compound	theory	remark	result
R-3m LiPb(11-20) on P63/mmc SrIn2P2(10-10), fit 4	r2SCAN+rVV10 with HSE06 band edges	this method failed a lab check: a barrier's change between two metals on one substrate	electron barrier 1.30 eV; hole barrier -0.293 eV
film of hexagonal Re (10$\bar{1}$0) on tetragonal Sr$_{3}$Ti$_{2}$O$_{7}$ (001)	r2SCAN+rVV10 with HSE06 band edges	this method failed a lab check: a barrier's change between two metals on one substrate	electron barrier 0.138 eV; hole barrier 3.31 eV
PdGe/CdZnTe$_{2}$ (110) Schottky contact	r2SCAN with HSE06 band edges	this method failed a lab check: a barrier's change between two contacts on one III–V crystal; this method failed a lab check: a barrier's change between two nitrides or other such compounds on Si or Ge	electron barrier 0.594 eV; hole barrier 0.882 eV
P63/mmc Ti(0001) on P-4m2 InGaAs2(100) [zincblende (110)]	r2SCAN+rVV10 with HSE06 band edges	this method failed a lab check: a barrier's change between two metals on one substrate	electron barrier -0.231 eV; hole barrier 0.790 eV
Pt(001) on In2O3(0001) (corundum structure)	r2SCAN+rVV10 with HSE06 band edges	-	electron barrier 0.0693 eV
P63/mmc V2GaC(0001) on Pmn21 Cu2ZnSiS4(110)	r2SCAN+rVV10 with HSE06 band edges	this method failed a lab check: a barrier's change between two metals on one substrate	electron barrier 1.40 eV; hole barrier 1.30 eV
film of cubic Au (111) on orthorhombic Ca$_{2}$SnO$_{4}$ (010)	r2SCAN+rVV10 with HSE06 band edges	this method failed a lab check: a barrier's change between two metals on one substrate	electron barrier 1.43 eV; hole barrier 3.04 eV
film of tetragonal FePt (001) on orthorhombic FeAs$_{2}$ (101)	r2SCAN+rVV10 with HSE06 band edges	this method failed a lab check: a barrier's change between two metals on one substrate	electron barrier 0.840 eV; hole barrier 0.483 eV
film of rhombohedral Ni$_{3}$S$_{2}$ (10$\bar{1}$1) on cubic CaTe (100)	r2SCAN+rVV10 with HSE06 band edges	this method failed a lab check: a barrier's change between two metals on one substrate	electron barrier 1.25 eV; hole barrier 0.778 eV
film of orthorhombic RuB$_{2}$ (100) on trigonal TiS$_{2}$ (0001)	r2SCAN+rVV10 with HSE06 band edges	this method failed a lab check: a barrier's change between two metals on one substrate	electron barrier 0.231 eV; hole barrier 0.383 eV
film of cubic LaS (100) on tetragonal La$_{2}$O$_{2}$Te (103)	r2SCAN+rVV10 with HSE06 band edges	this method failed a lab check: a barrier's change between two metals on one substrate	electron barrier 0.646 eV; hole barrier 1.97 eV
Cr on ZnTe(001)	r2SCAN with HSE06 band edges	this method failed a lab check: a barrier's change between two contacts on one III–V crystal; this method failed a lab check: a barrier's change between two nitrides or other such compounds on Si or Ge	electron barrier 1.47 eV; hole barrier 0.494 eV
P4/nmm ZrSiS(001) on C2/c Rb2PaF7(20-1)	r2SCAN+rVV10 with HSE06 band edges	this method failed a lab check: a barrier's change between two metals on one substrate	electron barrier 0.427 eV; hole barrier 5.50 eV
film of cubic HoAs (100) on tetragonal InGaP$_{2}$ (001) [zincblende (100)]	r2SCAN+rVV10 with HSE06 band edges	this method failed a lab check: a barrier's change between two metals on one substrate; 4f levels left out	electron barrier 1.39 eV; hole barrier 0.391 eV
film of orthorhombic ScGe (010) on cubic CuCl (110)	r2SCAN+rVV10 with HSE06 band edges	this method failed a lab check: a barrier's change between two metals on one substrate	electron barrier 0.247 eV; hole barrier 2.12 eV
film of tetragonal Mo$_{3}$B$_{2}$ (110) on orthorhombic Si$_{2}$N$_{2}$O (010)	r2SCAN+rVV10 with HSE06 band edges	this method failed a lab check: a barrier's change between two metals on one substrate	electron barrier 3.70 eV; hole barrier 2.95 eV
P63/mmc Hf(10-10) on Pmn21 Cu2CdSiSe4(110)	r2SCAN+rVV10 with HSE06 band edges	this method failed a lab check: a barrier's change between two metals on one substrate	electron barrier 0.602 eV; hole barrier 0.972 eV
Pnma Co2Si(100) on Immm Rb2PtS2(001), fit 2	r2SCAN+rVV10 with HSE06 band edges	this method failed a lab check: a barrier's change between two metals on one substrate	electron barrier 0.748 eV; hole barrier 1.66 eV
polar orthorhombic hafnia-structured HfO$_{2}$ (100)/RuAl (110) interface	r2SCAN+rVV10 with HSE06 band edges	-	electron barrier 2.14 eV
film of hexagonal Re (10$\bar{1}$0) on cubic SrS (100), coincidence cell 2	r2SCAN+rVV10 with HSE06 band edges	this method failed a lab check: a barrier's change between two metals on one substrate	electron barrier 0.596 eV; hole barrier 2.82 eV
film of cubic LaPd$_{3}$ (100) on orthorhombic SrCaGe (001), coincidence cell 3	r2SCAN+rVV10 with HSE06 band edges	this method failed a lab check: a barrier's change between two metals on one substrate	electron barrier 0.657 eV; hole barrier 0.199 eV
film of cubic ScPt$_{3}$ (100) on tetragonal BiOBr (001)	r2SCAN+rVV10 with HSE06 band edges	this method failed a lab check: a barrier's change between two metals on one substrate	electron barrier -0.447 eV; hole barrier 3.24 eV
film of hexagonal Nb$_{4}$AlC$_{3}$ (0001) on orthorhombic BaGeO$_{3}$ (001)	r2SCAN+rVV10 with HSE06 band edges	this method failed a lab check: a barrier's change between two metals on one substrate	electron barrier 0.459 eV; hole barrier 5.05 eV
film of cubic TiN (100) on cubic AlSb (110)	r2SCAN+rVV10 with HSE06 band edges	this method failed a lab check: a barrier's change between two metals on one substrate	electron barrier 1.02 eV; hole barrier 0.538 eV
Pt$_{2}$Ge/GaAs (001) Schottky contact	r2SCAN with HSE06 band edges	this method failed a lab check: a barrier's change between two contacts on one III–V crystal; this method failed a lab check: a barrier's change between two nitrides or other such compounds on Si or Ge	electron barrier 0.821 eV; hole barrier 0.405 eV
film of cubic LiGa (111) on rhombohedral Zn$_{2}$SiO$_{4}$ (21$\bar{3}$1)	r2SCAN+rVV10 with HSE06 band edges	this method failed a lab check: a barrier's change between two metals on one substrate	electron barrier 1.18 eV; hole barrier 3.67 eV
film of monoclinic MoO$_{2}$ (10$\bar{1}$) on cubic AlSb (110)	r2SCAN+rVV10 with HSE06 band edges	this method failed a lab check: a barrier's change between two metals on one substrate	electron barrier 0.956 eV; hole barrier 0.598 eV
film of orthorhombic PtSi (100) on orthorhombic Na$_{2}$PtO$_{2}$ (011)	r2SCAN+rVV10 with HSE06 band edges	this method failed a lab check: a barrier's change between two metals on one substrate	electron barrier 1.73 eV; hole barrier 1.46 eV
film of cubic Na (100) on tetragonal FeF$_{2}$ (110)	r2SCAN+rVV10 with HSE06 band edges	this method failed a lab check: a barrier's change between two metals on one substrate	electron barrier 1.43 eV; hole barrier 2.28 eV
film of hexagonal C (0001) on orthorhombic Ca$_{2}$Si (001)	r2SCAN+rVV10 with HSE06 band edges	this method failed a lab check: a barrier's change between two metals on one substrate	electron barrier 0.762 eV; hole barrier -0.0851 eV
film of rhombohedral PdCoO$_{2}$ (01$\bar{1}$2) on orthorhombic InOF (101)	r2SCAN+rVV10 with HSE06 band edges	this method failed a lab check: a barrier's change between two metals on one substrate	electron barrier 0.0494 eV; hole barrier 3.09 eV
film of tetragonal Pd$_{4}$S (110) on cubic RbF (100)	r2SCAN+rVV10 with HSE06 band edges	this method failed a lab check: a barrier's change between two metals on one substrate	electron barrier 3.06 eV; hole barrier 4.68 eV